Computed values

We ran DFT (PBEsol) on ZnSiO3 (space group Amm2) (remark: without LO-TO splitting) and found that its ω_max(Γ) is 976 1/cm.

When Sc2TiGeC (space group P4/mmm) is calculated with hybrid DFT (HSE06) (remark: without LO-TO splitting), the ω_max(Γ) is 624 1/cm.

When rhombohedral In7As2Sb5 (space group R3m) is calculated with DFT (PBEsol) (remark: without LO-TO splitting), the ω_max(Γ) is 203 1/cm.

We ran SevenNet-0 (machine-learned potential) on Nb2Pd3 (space group Immm) (remark: without LO-TO splitting) and found that its ω_max(Γ) is 173 1/cm.